Simulation summary

At the r2SCAN+rVV10 level, rock-salt KI(100) on an orthorhombic CsS(101) substrate shows a work of separation of 0.254 J/m², a shortest distance across of 3.24 Å and an interface dipole of 1.75 eV. According to HSE06 + SOC, In0.9375Al0.0625P/In0.75Al0.25As0.4375P0.5625 on InP(001) has an electron barrier from the first layer into the second of 0.0468 eV, a hole barrier from the first layer into the second of -0.115 eV, a calculated first layer's gap of 1.48 eV and a calculated second layer's gap of 1.42 eV. At the r2SCAN+rVV10 level, rhombohedral Bi2Se3(0001) on a cubic Na2Se(111) substrate shows a work of separation of 0.258 J/m², a shortest distance across of 2.95 Å and an interface dipole of 0.635 eV. According to r2SCAN+rVV10 with HSE06 band edges, tetragonal Sn(110) deposited on rhombohedral Ba2PCl(0001) (remark: this method failed a lab check: a barrier's change between two metals on one substrate) has an electron barrier of 1.44 eV and a hole barrier of 0.371 eV. According to r2SCAN+rVV10, orthorhombic Tl2BeF4(100) on an orthorhombic Ta3N5(110) substrate has a work of separation of 0.919 J/m², a shortest distance across of 2.17 Å and an interface dipole of -1.41 eV. According to r2SCAN+rVV10, I4/mmm Pt2Si(112) on Pna21 CdP2(100) has a shortest distance across of 2.31 Å and an interface dipole of 1.21 eV. At the r2SCAN+rVV10 level, cubic SiGe(110) on a cubic GaAs(110) substrate shows a work of separation of 2.30 J/m², a shortest distance across of 2.39 Å and an interface dipole of 0.239 eV. According to r2SCAN+rVV10, cubic Pd16S7(110) on a fcc Cu(100) substrate, fit 2 has a work of separation of 2.98 J/m², a shortest distance across of 2.45 Å and a contact potential of 0.242 eV. At the r2SCAN+rVV10 level, tetragonal MoSi2(001) on a perovskite PrScO3(001) substrate (remark: this method failed a lab check: work of separation) shows a work of separation of 2.07 J/m². According to HSE06 + SOC, the MgS/InP interface, coherently strained to (110)-oriented In0.75Ga0.25P (remark: this method failed a lab check: barrier for electrons) has an electron barrier from the first layer into the second of -0.744 eV. At the r2SCAN+rVV10 level, orthorhombic YSi(010) on a hexagonal BN(0001) substrate (remark: this method failed a lab check: work of separation) shows a work of separation of 0.423 J/m². At the r2SCAN+rVV10 with HSE06 band edges level, rhombohedral RbNdS2(0001) deposited on trigonal HfS2(0001) (remark: 4f levels left out) shows a valence offset (film less substrate) of 1.33 eV and a conduction offset (film less substrate) of 2.55 eV. According to r2SCAN+rVV10, cubic BeS(110) on a monoclinic SrBi2O4(100) substrate has a work of separation of 0.427 J/m², a shortest distance across of 1.56 Å and an interface dipole of 2.18 eV. At the r2SCAN+rVV10 level, tetragonal Si3Ge(112) [diamond structure (110)] on a monoclinic SrBi2O4(100) substrate shows a work of separation of 0.583 J/m², a shortest distance across of 1.62 Å and an interface dipole of 2.14 eV. According to r2SCAN meta-GGA, intermetallic La4Mg in I4/mmm has a shear modulus of 19 GPa and a Young's modulus of 46 GPa. According to r2SCAN+rVV10, CaI2 on WSe2 has a binding energy of 11.3 meV/Å², a spacing of 3.69 Å and an interface dipole of -0.0746 eV. According to r2SCAN meta-GGA, an AlNb/a-HfO2 stack (remark: a learned potential made the glass) has a work function of the parted electrode of 4.11 eV and a unrelaxed work of separation of 2.17 J/m². According to HSE06 + SOC, Ge0.9375Sn0.0625/Hg0.125Mg0.875S0.75Se0.125Te0.125 on In0.3125Ga0.6875As(110) (remark: this method failed a lab check: barrier for electrons) has an electron barrier from the first layer into the second of 0.311 eV. According to r2SCAN+rVV10, tetragonal GeO2(100) on a hexagonal MoSe2(0001) substrate has a work of separation of 0.317 J/m², a shortest distance across of 3.15 Å and an interface dipole of 0.482 eV. According to r2SCAN+rVV10, Fm-3m Au(111) on R-3m Sr3P2O8(0001) has a shortest distance across of 3.02 Å and an interface dipole of 1.53 eV. According to r2SCAN+rVV10, R32 Ni3S2(10-11) on R3m MoS2(0001) (remark: this method failed a lab check: work of separation) has a work of separation of 0.453 J/m². According to HSE06 + SOC, the AlSb/Ga0.5625Al0.4375Sb interface, coherently strained to (110)-oriented InAs has an electron barrier from the first layer into the second of -0.0458 eV, a hole barrier from the first layer into the second of -0.241 eV, a calculated first layer's gap of 1.36 eV and a calculated second layer's gap of 1.07 eV. According to r2SCAN+rVV10, hexagonal YB2(11-20) on a trigonal ThCu2P2(10-11) substrate (remark: this method failed a lab check: work of separation) has a work of separation of 1.71 J/m². At the r2SCAN+rVV10 with HSE06 band edges level, cubic TbNiSb(110) deposited on cubic Si(110) (remark: 4f levels left out) shows a valence offset (film less substrate) of 0.278 eV and a conduction offset (film less substrate) of -0.391 eV. According to a dielectric-dependent hybrid + SOC, the SrSnO3/KTaO3 interface, coherently strained to (001)-oriented SrSnO3 has a hole barrier from the first layer into the second of -0.499 eV, a calculated first layer's gap of 4.28 eV and a calculated second layer's gap of 3.66 eV. At the r2SCAN+rVV10 with HSE06 band edges level, marcasite-type NiSb2(010) deposited on triclinic Nb2Se9(010) (remark: this method failed a lab check: a barrier's change between two metals on one substrate) shows an electron barrier of 0.869 eV and a hole barrier of 0.619 eV. At the r2SCAN+rVV10 level, MAX-phase V2GaC(0001) on a hexagonal Ru(10-11) substrate, fit 2 shows a work of separation of 6.36 J/m², a shortest distance across of 2.34 Å and a contact potential of -0.224 eV. According to r2SCAN+rVV10, bilayer BiTeCl (remark: this method failed a lab check: normal stiffness) has a normal stiffness of 33.7 GPa/nm. According to r2SCAN+rVV10 with HSE06 band edges, the Cd(0001)/NaCl(001) interface has an electron barrier of 2.73 eV. According to r2SCAN with HSE06 band edges, Hf on BAs(110) (remark: this method failed a lab check: a barrier's change between two contacts on one III–V crystal; this method failed a lab check: a barrier's change between two nitrides or other such compounds on Si or Ge) has an electron barrier of 1.08 eV and a hole barrier of 0.679 eV. According to r2SCAN meta-GGA, intermetallic La2ZnBi4 in P-4m2 has a work of adhesion to MgO(001) by r2SCAN of 0.23 J/m² and a wetting ratio with MgO(001) by r2SCAN of 0.15. According to r2SCAN+rVV10 with HSE06 band edges, orthorhombic Ti3B4(001) deposited on cubic NaF(100) (remark: this method failed a lab check: a barrier's change between two metals on one substrate) has an electron barrier of 1.07 eV and a hole barrier of 7.76 eV.